Calculated properties

1. V_Ga near the HfO2/GaN(0001) interface, 6.1 Å into the GaN from interface 1, the Ga face, (0001), of GaN against HfO2, at a site bonded to 4 N: HSE06 hybrid DFT (remark: one site in one model; the defect moves or rebonds away from this site) total spin magnetization in charge state +3 0.00 Bohr magnetons, d(N–N), shortest across the vacancy in the +3 charge state 1.53 Å
2. SiClCH3(a) → SiCH3(a) + Cl(a) on CoSi2(110)-Co/Si: optB88-vdW//rev-vdW-DF2 (remark: not checked against measurements) reaction energy with each species adsorbed separately -0.22 eV
3. low quartz (SiO2), O(i)-P(Si), net spin 1 μB at charge 0 and 0 μB at charge -1, in a metastable form at charge 0: HISS (remark: one vibration describes it poorly; such barriers missed their lab check, and real ones can be far lower) Marcus barrier for electron capture in charge state 0 1.14 eV, Marcus hole-capture barrier, q = -1 0.16 eV
4. SiHCl3* → SiCl3* + H* on Co/Si-terminated CoSi(100) with 1.9 Cp/nm² preadsorbed, 1.56 nm² cell: harmonic transition-state theory on rev-vdW-DF2 (remark: this method missed its lab check on clean surfaces' barriers; may be too fast, as any rise to the separated fragments isn't counted) log10(kf/s⁻¹) at 200 °C 8.6, log10(kf/s⁻¹) at 300 °C 9.3, log10(kf/s⁻¹) at 400 °C 9.8
5. GaSb:Cd (F-43m, [Cd] = 1.1×10²¹ cm⁻³, 6.25% of the Ga sublattice), periodic array of neutral dopants, at the undoped r2SCAN+rVV10 lattice, no spin-orbit coupling: r2SCAN meta-GGA (remark: the same calculation in HSE06 missed its lab check) Burstein–Moss shift of the undoped host at the same hole concentration in the rigid-band approximation 0.711 eV, rigid-band optical mass of the undoped host at the same hole density 0.348 m_0, ħω_p (unscreened, undoped host in the RBA, equal hole density) 2.09 eV
6. an As vacancy near the interface of Al2O3 on As-terminated GaAs(001), 6.5 Å into the GaAs from interface 1, the upper As-terminated (001) face of GaAs against Al2O3, at a site bonded to 4 Ga: r2SCAN meta-GGA (remark: one site in one model; a metastable level in HSE06; not converged with the cell's size; the same calculation in HSE06 missed its lab check) trap energy ET − EV for the 0/-1 transition, with respect to the GaAs valence band 0.40 eV
7. protonolysis reaction SnCl3I(g) + HI(g) → SnCl2I2(g) + HCl(g): CCSD(T)//ωB97X-D3(BJ) (remark: the same calculation in ωB97M-V missed its lab check on activation energies; its basis overbinds saddles with such heavy atoms, so the barrier is probably too low) activation enthalpy at 298 K relative to the separated reactants on the singlet surface 75.3 kJ/mol
8. Mo((CH3)3CN)2(N(CH3)2)2* → Mo((CH3)3CN)2(N(CH3)2)* + N(CH3)2* step on Mo(321) with a preadsorbed CH3 layer of 5.4 nm⁻², 1.67 nm² cell: r2SCAN+rVV10//rev-vdW-DF2 (remark: the same calculation in rev-vdW-DF2 missed its lab check on clean surfaces' barriers; the barrier may be far too high, as the path may not begin at the reactant's lowest pose; the saddle has no imaginary mode on a rigid slab; the layer rearranges into a higher form than its reference, and a lower one may exist; the search may have missed a lower arrangement of the layer) ETS relative to the gas-phase reactant -1.54 eV, TS energy shift, covered minus clean surface, gas-referenced 3.64 eV
9. monoclinic Ga2O3, Sn(Ga)-Be(Ga), charge +1, spin 1/2, on the Ga site with 4 O at a mean 1.84 Å and the Ga site with 6 O at a mean 2.00 Å, about Cs symmetry, nucleus: O with 1 Be at 1.59 Å and 2 Ga at 1.83 to 1.94 Å, 2.68 Å from the atom with the most spin, mean of 2 alike: r2SCAN on HSE06 geometries (remark: in a test radical the isotropic part was over 25% off the all-electron value) ¹⁷O isotropic hyperfine coupling constant -5.81 MHz, anisotropic ¹⁷O hyperfine coupling constant b (A∥ = a + 2b) -7.57 MHz
10. amorphous HfO2 with 6.7 OH per nm², band of the Hf-O stretch of OH bonded to Hf and Mo (mixed with the skeletal bend at Mo bonded to Cl and four O; Hf-O stretch of O bonded to Hf and Mo; one mode per cell) at the reacting site after the step O-H* + MoO2Cl2 → O-MoO2Cl* + HCl, 1.2 nm² cell: r2SCAN+rVV10 (remark: such values missed their lab check in r2SCAN+rVV10; one small patch, and a learned potential made the glass; the product may have lower forms; less sure, as it couples to atoms that were held) ν̃_harm 393 cm^-1, ω_harm (D in place of H) 374 cm^-1
11. Si-terminated C49-TiSi2(021) with Zn in place of one Si atom 5.1 Å below the surface, axes a < c < b: r2SCAN+rVV10 on rescaled rev-vdW-DF2 geometries (remark: the same calculation in rev-vdW-DF2 missed its lab check on pure metals; the real surface would probably be partly covered by its own adatoms) substitutional formation energy E_form (Zn supplied by solid zinc, Si removed to solid silicon) 0.48 eV
12. P atom inserted into amorphous Ta50Si20N30, relaxed from the largest voids, mean over sites: r2SCAN meta-GGA (remark: a learned potential made the glass) Bader charge of P at rest -1.30 e, Bader atomic volume of P in the relaxed resting position 18.2 Å^3, P magnetic moment at the energy minimum 0 Bohr magnetons, separation of the phosphorus atom from its closest neighbor in the relaxed state 2.38 Å
13. Ta5N6 in P6_3/mcm, Hf(i) diffusion: optB86b-vdW on r2SCAN geometries (remark: not checked against measurements; a lower path may be missing; may be a little too low, as the path may rely on the cell's periodic images) Em in the (001) plane 5.34 eV, upper bound on the migration barrier for three-dimensional diffusion 6.72 eV, transition-state solution energy of Hf, highest saddle, vs. elemental bulk Hf 4.95 eV, activation energy for migration as a true interstitial, with no stop on a host atom's site 14.97 eV
14. Zn at the coincidence interface of Mo(110) with Si-terminated 3C-SiC(111), substituting on the most compressed Mo site, one solute atom per 0.84 nm², matched at 6:5 surface cells, rotated by 19.5°, SiC strained by 2.3% and 0.2%: r2SCAN meta-GGA (remark: not checked against measurements; an idealized interface, with no sites tried inside the SiC) E_seg vs. substitutional solute in bulk Mo (E_seg < 0: segregation favored) 0.05 eV
15. monoclinic ZrO2, Nb(Zr), net spin 0 μB at charge +1 and 1 μB at charge 0: HSE06 hybrid DFT (remark: the host also self-traps holes; such barriers missed their lab check, and real ones can be far lower) Marcus hole-capture barrier, q = 0 2.36 eV
16. hexagonal La2O3, v(O)-F(O), charge -3, spin 1, on the O site with 6 La at a mean 2.73 Å and the O site with 4 La at a mean 2.39 Å, about C1 symmetry, nucleus: La with 6 O at 2.41 to 2.94 Å, 3.71 Å from the atom with the most spin: r2SCAN on HSE06 geometries (remark: hardly checked against measurements for such a metal; the ground state is unsure; the orbital term is left out, and may be large; the isotropic part lacks core polarization) ¹³⁹La isotropic hyperfine coupling constant -14.9 MHz, b(¹³⁹La) (A∥ = a_iso + 2b) -3.21 MHz
17. reaction AlH3(N(CH3)3)* → AlH3* + N(CH3)3* on Al-terminated Al3Ta(110) precovered with 15.1 F per nm², 1.4 nm² cell: optB88-vdW//rev-vdW-DF2 (remark: the same calculation in rev-vdW-DF2 missed its lab check on clean surfaces' barriers; the layer has a lower arrangement that the search missed; the surface itself rearranges; counts from the reactant's rearranged layer; the top may be too high, as its layer is in a higher form than the reactant's; the search may have missed a lower arrangement of the layer; may include a further rebuilding of the surface; only an estimate, as no saddle converged; it binds differently on the clean surface) TS energy shift, covered minus clean surface, gas-referenced 0.22 eV
18. Ge(100)-2×1 saturated with one OH and one H per dimer (OH groups aligned on one side of the row), band of the antisymmetric Si-C stretch of CH3 bonded to Si (mixed with the rock of CH3 bonded to Si; one mode per cell) at the reacting site after the step O-H* + SiMe3(NMe2) → O-SiMe3* + HNMe2, 1.3 nm² cell: r2SCAN+rVV10 (remark: the product may have lower forms) bond length averaged over the stretching bonds 1.862 Å, longitudinal Cartesian force constant between the bonded atoms 15.0 eV/Å², contribution of the assigned motion to the band 50 %
19. intermediate of the gas-phase silylation Rh(hfac)(CO)2 + SiH2Cl2 → Rh(SiHCl2)(CO)2 + Hhfac, singlet, whose only reacting bonds are the old Rh-O and the new Rh-Si; Hhfac: hexafluoroacetylacetone (enol), hfac: hexafluoroacetylacetonate: ωB97M-V//ωB97X-D3(BJ) (remark: not checked against measurements) enthalpy relative to the separated reactants at 298 K -14.0 kJ/mol
20. Si0.5Ge0.5(100)-(2×1), with one F on each dimer atom, etch step F2(g) → F (on a further Si) + F (on the site's own Si), with the surface's Ge-Si and Si-Ge parted (the first reaction of F2 near the Si-Si back bond of (*Ge)(*Si)SiF2; once the site has reacted with 1 F2), at a site with one Si that starts bonded to F at 1.59, F at 1.59, Si at 2.34 and Ge at 2.38 Å, 1.22 nm² cell: HSE06-D3(BJ)//r2SCAN+rVV10 (remark: its k-points omit Γ, so the gap may be too wide; one random arrangement of the alloy) calculated electronic band gap of the thin slab prior to the step, with surface states included 1.90 eV, E_HOMO (slab, before reaction, vs. vacuum) -7.40 eV, energy of the lowest unoccupied state of the initial slab, referenced to vacuum -5.50 eV, calculated band gap of the thin slab with adsorbed products, including surface states 1.72 eV
21. InGaZnO4:Sr (R3m, 11.1% substitution on the Zn site, [Sr] = 1.4×10²¹ cm⁻³), crystal with Ga and Zn in separate layers, periodic array of neutral dopants, at the undoped r2SCAN lattice, no spin-orbit coupling: r2SCAN meta-GGA (remark: the same calculation in HSE06 missed its lab check) calculated ΔEg on doping (host-like band edges) 0.154 eV
22. amorphous-phase In2O3, O atom (neighbours In at 2.12 Å (which has 4 O), In at 2.15 Å (6 O), In at 2.32 Å (6 O), In at 2.35 Å (6 O); 3.56 Å from the defect) at interstitial H (charge -1; as H on metal; nearest metals In at 2.0 Å, In at 2.1 Å, In at 2.4 Å, In at 2.8 Å and In at 3.3 Å): HSE06 on r2SCAN geometries (remark: such values missed their lab check; a learned potential made the glass; usually not the lowest form at this charge) ¹⁷O quadrupole coupling constant (C_Q) 4.47 MHz, ηQ 0.62
23. non-crystalline In-Ga oxide of metal composition In:Ga = 3:1, O atom (bonded to 2 In and 1 Ga; 2.78 Å from the defect) at an O vacancy (charge 0; the missing O was bonded to 2 In and 1 Ga; nearest metals In at 1.9 Å, In at 2.1 Å, Ga at 2.1 Å, In at 3.4 Å and In at 3.5 Å): r2SCAN meta-GGA (remark: not checked against measurements; a learned potential made the glass; it may ionize in a larger cell; with the core hole its sign may differ) initial-state ΔBE(O 1s) vs. the O mean in the defect-free film -0.12 eV, change in the atom's initial-state O 1s binding energy on introducing the defect 0.28 eV
24. SiO2 on Si3N4, N atom (bonded to 3 Si at 1.69 to 1.80 Å; 2.8 Å from the defect's centre; 1.5 Å into the amorphous Si3N4 from the interface) at an N dangling bond (backed by two Si) with Se in place of the N (charge 0; 4.2 Å into the amorphous Si3N4 from the interface) in a stack: PBEsol ΔSCF on HSE06 geometries (remark: atoms' shifts narrowly missed their lab check; one small model of the interface) ΔBE(N 1s) vs. the interior mean of defect-free amorphous Si3N4 -0.07 eV, initial-state component of the N 1s binding-energy shift, referenced to the average peak position inside the pristine a-Si3N4 -0.11 eV, screening contribution to the N 1s binding-energy shift with respect to the average inside the a-Si3N4 without the defect 0.04 eV